| Compound | Space group | System | observed | Functional | Remark | Result |
|---|---|---|---|---|---|---|
| Ir2CoZn | P4mm | - | - | PBEsol+DMFT | - | highest long-lived on-site d-electron moment in the paramagnetic (PM) phase 0.467 Bohr magnetons; largest unscreened (instantaneous) d-shell local moment 1.492 Bohr magnetons; mass enhancement factor 1.437 |
| BaPdSiGe2 | I4mm | Sn substituting for Ge, 1 in 10 | - | r2SCAN | - | cell parameter a 4.567 Å; unit-cell parameter c 10.27 Å; average distance from the dopant site to its 4 nearest neighbors 2.721 Å; relative variation of the volume per atom 1.663 % |
| Hf3GeO8 | P2 | - | - | r2SCAN | - | heat of formation -3.35 eV per atom |
| Sr2RuGaN | P4/mmm | neutral N vacancy, 30-atom cell, from the pure elements | - | rev-vdW-DF2 | doubtful: it includes the strain energy of another functional's geometry | energy of formation 3.59 eV |
| Al2Ge2O7 | Fd-3m, no. 227 | - | - | TM | - | heat of formation -2.08 eV per atom |
| FeNi5P | P4/mmm, no. 123 | - | - | r2SCAN | - | average DOS within approximately ±0.4 eV of the Fermi level 0.476 states/eV per atom; spin polarization near the Fermi level -28.48 %; maximum local spin moment 3.411 Bohr magnetons |
| GaPS3Se | P1, no. 1 | - | - | WC | - | calculated VBM–CBM gap 2.05 eV |
| geikielite (MgO3Ti) | - | Zr atom occupying a Ti lattice site, substitution level 1/8 | undoped MgO3Ti (geikielite, R-3): band gap 3.7 eV | DD-RSH-CAM | - | calculated largest eigenvalue gap in the neighborhood of the Fermi level 6.898 eV; calculated electronic gap between occupied and empty levels 6.898 eV |